Computed values

* amorphous Si$_3$N$_4$ with areal densities of 4.3 × 10¹⁴ NH$_2$/cm² and 4.3 × 10¹⁴ NH/cm², surface N atom (bonded to H and Si, and to C of the adsorbate; 0.3 Å below the adsorbate-free surface's top heavy atom) beside reacted W(CO)6 (inserted into a surface Si-N bond), coverage 0.86 per nm²: r²SCAN on r²SCAN+rVV10 geometries (remark: one small patch, and a learned potential made the glass; the surface is metastable, as it has a lower form; other products may be lower) N Bader charge (ground state) -1.61 e, final-state Bader charge of N, including the core-hole charge -1.39 e